V(As) in cubic gallium arsenide (charge -1, atom: Ga with 4 As at 2.44 to 2.47 Å, 4.8 Å from the defect) was studied in r²SCAN (remark: the vacancy's electrons may be shared out unevenly), where its net Bader charge on Ga in the ground state equals 0.65 e and its Bader charge difference Δq of Ga (defective minus pristine crystal) equals -0.02 e.
Within r2SCAN on r2SCAN+rVV10 geometries, a surface Ga atom (bonded to O and 3 N; 1.7 Å below the surface's top heavy atom; one of 6 alike) of GaN(10-10) surface with every topmost Ga capped by one OH and every topmost N by one H is found to have a Ga Bader charge (ground state) of 1.70 e and a final-state partial charge on Ga from Bader analysis, including the charge of the core hole of 2.05 e.
Within r²SCAN, Ir(Ga) in IGZO (InGaZnO4) (P2/m) (ordered rows of gallium and zinc, defect charge +2) is found to have a mean QTAIM charge q(Ga) of 2 atoms 3.4 Å from the centre of the defect of 1.93 e, a mean QTAIM charge q(Zn) of 4 atoms 3.4 Å from the centre of the defect of 1.35 e and a Bader partial charge q on one indium atom lying 3.7 Å from the defect center of 1.95 e.
Within r²SCAN, the (Si(Ga)–O(i)) defect complex in beta-gallium(III) oxide (charge -1, on the Ga site with 4 O at 1.84 to 1.87 Å, atom: Ga with 5 O at 1.87 to 1.99 Å, 1.9 Å from the defect) is found to have a net Bader charge on Ga in the ground state of 1.95 e and a Bader charge difference Δq of Ga (defective minus pristine crystal) of 0.04 e.